First-principles data

- amorphous gallium-zinc oxide (5:1 Ga:Zn), Ga atom (bonded to 4 O; to 5 O without the defect; 2.42 Å from the defect) at an O vacancy (charge +2; the missing O was bonded to 3 Ga; nearest metals Ga at 1.8 Å, Ga at 2.4 Å, Ga at 2.6 Å, Ga at 2.9 Å and Ga at 3.3 Å): LAK on r2SCAN geometries (remark: such values missed their lab check; a learned potential made the glass; includes a lasting rearrangement of the glass) ⁷¹Ga quadrupolar coupling constant C_Q -23.1 MHz
- amorphous gallium-zinc oxide (2:1 Ga:Zn), Ga atom (bonded to 4 O; to 5 O without the defect; 2.72 Å from the defect) at interstitial H (charge -1; as a hydroxyl; nearest metals Ga at 2.3 Å, Zn at 2.5 Å, Ga at 2.7 Å, Zn at 2.8 Å and Ga at 2.9 Å): r2SCAN (remark: such values missed their lab check; a learned potential made the glass; metals trap two of the electrons) ⁷¹Ga quadrupolar coupling constant C_Q -13.9 MHz, quadrupolar asymmetry parameter ηQ 0.72
- glassy Ga2O3, Ga atom (bonded to 4 O; 3.96 Å from the defect) at an O vacancy (charge +2; the missing O was bonded to 3 Ga; nearest metals Ga at 2.2 Å, Ga at 2.5 Å, Ga at 2.5 Å, Ga at 3.0 Å and Ga at 3.6 Å): r2SCAN (remark: such values missed their lab check; a learned potential made the glass; the sign means little, as η is near 1) ⁷¹Ga quadrupolar coupling constant C_Q 18.7 MHz, quadrupolar asymmetry parameter ηQ 0.96
- amorphous In-Ga oxide (In:Ga = 3:1), Ga atom (bonded to 4 O; to 5 O without the defect; 2.10 Å from the defect) at an O vacancy (charge +2; the missing O was bonded to 2 In and 2 Ga; nearest metals Ga at 2.0 Å, Ga at 2.1 Å, In at 2.6 Å, In at 2.7 Å and In at 3.6 Å): LAK on r2SCAN geometries (remark: such values missed their lab check; a learned potential made the glass) ⁷¹Ga quadrupolar coupling constant C_Q -14.7 MHz
- amorphous gallium-zinc oxide (1:1 Ga:Zn), Ga atom (bonded to 4 O; 3.80 Å from the defect) at interstitial H (charge -1; as a hydroxyl; nearest metals Zn at 2.4 Å, Zn at 2.5 Å, Ga at 2.6 Å, Ga at 2.7 Å and Zn at 2.7 Å): HSE06 on r2SCAN geometries (remark: such values missed their lab check; a learned potential made the glass; metals trap two of the electrons; includes a lasting rearrangement of the glass; the sign means little, as η is near 1) ⁷¹Ga quadrupolar coupling constant C_Q -18.0 MHz
- amorphous indium-gallium oxide (1:1 In:Ga), Ga atom (bonded to 4 O at 1.84 to 1.95 Å), undefected host, quenched structure no. 7: r2SCAN (remark: such values missed their lab check; a learned potential made the glass) ⁷¹Ga quadrupolar coupling constant C_Q 16.8 MHz, quadrupolar asymmetry parameter ηQ 0.85
- amorphous In-Ga-Zn oxide (In:Ga:Zn = 1:3:6), Ga atom (bonded to 4 O at 1.83 to 1.88 Å), defect-free, quenched sample 5: r2SCAN (remark: such values missed their lab check; a learned potential made the glass) ⁷¹Ga quadrupolar coupling constant C_Q -15.9 MHz, quadrupolar asymmetry parameter ηQ 0.29
- amorphous In-Ga oxide (In:Ga = 1:5), Ga atom (bonded to 5 O; to 6 O without the defect; 2.20 Å from the defect) at an O vacancy holding two H (charge +2; as one H on metal and a hydroxyl; the missing O was bonded to 3 Ga; nearest metals Ga at 1.9 Å, Ga at 2.2 Å, Ga at 2.3 Å, In at 3.5 Å and Ga at 3.7 Å): LAK on r2SCAN geometries (remark: such values missed their lab check; a learned potential made the glass) ⁷¹Ga quadrupolar coupling constant C_Q 7.9 MHz
- In-Ga-Zn oxide (amorphous, 2:1:3 metal atomic ratio), Ga atom (bonded to 4 O at 1.82 to 1.90 Å) (the higher in coupling of 2 such), undefected host, quenched structure no. 7: HSE06 on r2SCAN geometries (remark: such values missed their lab check; a learned potential made the glass) ⁷¹Ga quadrupolar coupling constant C_Q 20.4 MHz
- In-Ga-Zn oxide (amorphous, 1:4:1 metal atomic ratio), Ga atom (bonded to 5 O; to 4 O without the defect; 3.88 Å from the defect) at an O vacancy holding two H (charge 0; as two H on metals; the missing O was bonded to 3 Ga; nearest metals Ga at 2.1 Å, Ga at 2.3 Å, Ga at 2.9 Å, Zn at 3.0 Å and Ga at 3.2 Å): HSE06 on r2SCAN geometries (remark: such values missed their lab check; a learned potential made the glass; includes a lasting rearrangement of the glass) ⁷¹Ga quadrupolar coupling constant C_Q -17.9 MHz
- In-Ga-Zn oxide (amorphous, 3:2:1 metal atomic ratio), Ga atom (bonded to 4 O at 1.79 to 1.93 Å), undefected host, quenched structure no. 4: HSE06 on r2SCAN geometries (remark: such values missed their lab check; a learned potential made the glass) ⁷¹Ga quadrupolar coupling constant C_Q 23.1 MHz
- In-Ga-Zn oxide (amorphous, 5:1:6 metal atomic ratio), Ga atom (bonded to 5 O; to 4 O without the defect; 2.43 Å from the defect) at interstitial H (charge +1; as a hydroxyl; nearest metals Ga at 2.4 Å, In at 2.6 Å, Zn at 2.9 Å, In at 3.1 Å and In at 3.2 Å): r2SCAN (remark: such values missed their lab check; a learned potential made the glass) ⁷¹Ga quadrupolar coupling constant C_Q -20.1 MHz, quadrupolar asymmetry parameter ηQ 0.56
- amorphous In-Ga oxide (In:Ga = 1:2), Ga atom (bonded to 4 O; to 5 O without the defect; 2.49 Å from the defect) at an O vacancy holding one H (charge +1; as H on metal; the missing O was bonded to 2 In and 2 Ga; nearest metals Ga at 1.9 Å, In at 2.1 Å, In at 2.3 Å, Ga at 2.5 Å and Ga at 3.7 Å): r2SCAN (remark: such values missed their lab check; a learned potential made the glass; the structure isn't a minimum in HSE06) ⁷¹Ga quadrupolar coupling constant C_Q 24.3 MHz, quadrupolar asymmetry parameter ηQ 0.16
- amorphous In-Ga-Zn oxide (In:Ga:Zn = 1:1:2), Ga atom (with a share of the trapped electrons; neighbours O at 1.89, 1.91 and 1.92 Å; nearest metal Zn at 2.45 Å; 3.36 Å from the defect) at interstitial H (charge -1; as a hydroxyl; nearest metals Zn at 2.5 Å, Zn at 2.6 Å, Ga at 2.7 Å, In at 2.9 Å and Zn at 3.0 Å): r2SCAN (remark: such values missed their lab check; a learned potential made the glass; metals trap two of the electrons, and in HSE06 such forms are almost never as stable as charge +1; includes a lasting rearrangement of the glass) ⁷¹Ga quadrupolar coupling constant C_Q -20.6 MHz, quadrupolar asymmetry parameter ηQ 0.35
- In-Ga-Zn oxide (amorphous, 2:3:1 metal atomic ratio), Ga atom (neighbours O at 1.80, 1.81 and 1.93 Å; H at 1.65 Å; nearest metal Ga at 3.01 Å; 1.65 Å from the defect) at an O vacancy holding one H (charge +1; as H on metal; the missing O was bonded to 1 In, 2 Ga and 1 Zn; nearest metals Ga at 1.8 Å, Zn at 2.2 Å, In at 2.4 Å, Ga at 3.1 Å and Zn at 3.5 Å): r2SCAN (remark: such values missed their lab check; a learned potential made the glass; includes a lasting rearrangement of the glass) ⁷¹Ga quadrupolar coupling constant C_Q -29.7 MHz, quadrupolar asymmetry parameter ηQ 0.38
- In-Ga-Zn oxide (amorphous, 2:1:2 metal atomic ratio), Ga atom (bonded to 4 O; 3.96 Å from the defect) at interstitial H (charge -1; as a hydroxyl; nearest metals Zn at 2.6 Å, Zn at 2.7 Å, In at 2.7 Å, Ga at 3.0 Å and Zn at 3.2 Å): LAK on r2SCAN geometries (remark: such values missed their lab check; a learned potential made the glass; it may ionize in a larger cell; metals trap two of the electrons, and in HSE06 such forms are almost never as stable as charge +1; includes a lasting rearrangement of the glass) ⁷¹Ga quadrupolar coupling constant C_Q 28.3 MHz